DFT results

| compound | system | theory | remark | initial-state mean Bader charge of the surface zinc atoms that go on to bond 2 added F [e] | mean Bader charge of surface Zn bonded to 2 added F, after modification [e] | mean Zn–O back-bond length before modification, for back bonds that stay intact, surface Zn bonded to 2 of the added F [Å] | mean d(Zn–O) of intact back bonds, post-modification, surface Zn with 2 added F [Å] |
|---|---|---|---|---|---|---|---|
| InGaZnO4 (amorphous, initially bare) after 2-for-1 substitution of F for O at 6.0 O sites per square nanometer | lateral cell area of 1.16 nm² | r²SCAN+rVV10 | one patch of a glass that a learned potential made | 1.28 | 1.39 | 1.986 | 1.978 |